DFT results

orthorhombic BaSr10Ca2 (Fmmm)
functional: DFT-r2SCAN
shortest Ca–Ca distance: 3.88 Å
shortest Sr–Sr distance: 3.88 Å
shortest Sr–Ca distance: 3.98 Å
shortest Ba–Sr distance: 4.89 Å

YRhIrSi2 (I-4m2)
functional: DFT-r2SCAN
shortest Ir–Si distance: 2.39 Å
shortest Rh–Si distance: 2.39 Å
shortest Y–Si distance: 3.11 Å

cubic CsAg3HfS4 (P-43m)
functional: r2SCAN+rVV10
shortest Hf–S distance: 2.37 Å
shortest Ag–S distance: 2.66 Å
shortest Cs–S distance: 3.16 Å

Pd5Ag4Au (P4/mmm)
functional: DFT-r2SCAN
shortest Ag–Ag distance: 2.82 Å
shortest Au–Au distance: 2.82 Å
shortest Pd–Pd distance: 2.82 Å

tetragonal SrCa2AsCl3 (P4/mmm)
functional: r2SCAN+rVV10
shortest Ca–As distance: 2.89 Å
shortest Ca–Cl distance: 2.89 Å
shortest Sr–Cl distance: 2.89 Å

tetragonal CaLaIn2 (P4/mmm)
functional: DFT-r2SCAN
shortest Ca–In distance: 3.31 Å
shortest La–In distance: 3.44 Å

tetragonal Ti5RuPd4 (P4/mmm)
functional: DFT-r2SCAN
shortest Ti–Ru distance: 2.61 Å
shortest Ti–Pd distance: 2.72 Å

monoclinic Li4MgGe2S7 (Cc)
functional: DFT-r2SCAN
shortest Ge–S distance: 2.17 Å
shortest Li–S distance: 2.38 Å
shortest Mg–S distance: 2.45 Å

rhombohedral AcBeH5 (R-3c)
functional: DFT-r2SCAN
shortest Be–H distance: 1.44 Å
shortest Ac–H distance: 2.52 Å

Ir2Zn2B (Cmcm)
functional: DFT-r2SCAN
shortest Ir–B distance: 2.13 Å
shortest Ir–Zn distance: 2.57 Å
shortest Zn–Zn distance: 2.64 Å

C17H16N2 (I41)
functional: r2SCAN+rVV10
shortest C–H distance: 1.08 Å
shortest C–N distance: 1.29 Å
shortest C–C distance: 1.39 Å

Sr4AlSn3 (Pmm2)
functional: DFT-r2SCAN
shortest Al–Sn distance: 2.83 Å
shortest Sn–Sn distance: 2.94 Å
shortest Sr–Sn distance: 3.47 Å

monoclinic C10H8N4O3S (P2_1)
functional: r2SCAN+rVV10
shortest O–S distance: 1.44 Å

Rb2Pb2AsP (P3m1)
functional: r2SCAN+rVV10
shortest Pb–P distance: 2.76 Å
shortest Pb–As distance: 2.80 Å
shortest Rb–P distance: 3.30 Å
shortest Rb–As distance: 3.34 Å

tetragonal ScRu2Ga (P4/mmm)
functional: DFT-r2SCAN
shortest Ru–Ga distance: 2.62 Å
shortest Sc–Ru distance: 2.76 Å

tetragonal Mg30AlVO32 (P4/mmm)
functional: r2SCAN+U
shortest Al–O distance: 1.80 Å
shortest Mg–O distance: 2.03 Å
shortest V–O distance: 2.16 Å

monoclinic MnAl2I6Br2 (C2/m)
functional: r2SCAN+U+rVV10
shortest Al–Br distance: 2.34 Å
shortest Al–I distance: 2.49 Å
shortest Mn–Br distance: 2.79 Å

hexagonal Zr4In3 (P6/mmm)
functional: DFT-r2SCAN
shortest Zr–Zr distance: 2.57 Å
shortest In–In distance: 2.86 Å
shortest Zr–In distance: 3.20 Å

tetragonal Sr10FeRu4O20 (I4/m)
functional: r2SCAN+U
shortest Ru–O distance: 1.92 Å
shortest Fe–O distance: 1.98 Å
shortest Sr–O distance: 2.44 Å

monoclinic Ca3Ni3(AsO4)4 (P2_1/c)
functional: r2SCAN+U
shortest As–O distance: 1.66 Å
shortest Ni–O distance: 1.95 Å
shortest Ca–O distance: 2.28 Å

orthorhombic CaAc3Mn4O12 (Amm2)
functional: r2SCAN+U
shortest Mn–O distance: 1.95 Å
shortest Ca–O distance: 2.49 Å
shortest Ac–O distance: 2.60 Å

monoclinic PrNdCl3 (C2/m)
functional: r2SCAN+rVV10
shortest Pr–Cl distance: 2.82 Å
shortest Nd–Cl distance: 2.84 Å

Y2RhPtSi4 (Amm2)
functional: DFT-r2SCAN
shortest Rh–Si distance: 2.34 Å
shortest Pt–Si distance: 2.35 Å
shortest Y–Si distance: 3.09 Å
shortest Y–Pt distance: 3.15 Å

rhombohedral Ca4Pt2Au (R-3m)
functional: DFT-r2SCAN
shortest Ca–Pt distance: 3.00 Å
shortest Ca–Au distance: 3.05 Å

KNaIn2Cl8 (I-4)
functional: r2SCAN+rVV10
shortest In–Cl distance: 2.39 Å
shortest Na–Cl distance: 2.96 Å
shortest K–Cl distance: 3.08 Å

monoclinic AmB4O8 (C2/c)
functional: DFT-r2SCAN
shortest B–O distance: 1.43 Å
shortest Am–O distance: 2.28 Å

tetragonal LaMgPd2Al (I-4m2)
functional: DFT-r2SCAN
shortest Mg–Pd distance: 2.61 Å
shortest Pd–Al distance: 2.61 Å
shortest La–Pd distance: 3.27 Å

monoclinic Y6Cu2N (P2_1/c)
functional: DFT-r2SCAN
shortest Y–N distance: 2.41 Å
shortest Y–Cu distance: 2.78 Å

hexagonal MnFeGe
functional: DFT-r2SCAN
shortest Mn–Ge distance: 2.45 Å
shortest Fe–Fe distance: 2.54 Å

orthorhombic Ca2Pd5Ga4 (Fmmm)
functional: DFT-r2SCAN
shortest Pd–Ga distance: 2.48 Å
shortest Ca–Ga distance: 3.22 Å

K2UTe2Se (C2/m)
functional: r2SCAN+rVV10
shortest U–Se distance: 2.85 Å
shortest U–Te distance: 3.08 Å
shortest K–Se distance: 3.29 Å
shortest K–Te distance: 3.38 Å

cubic Cd2TiO4 (Fd-3m)
functional: DFT-r2SCAN
shortest Ti–O distance: 1.84 Å
shortest Cd–O distance: 2.31 Å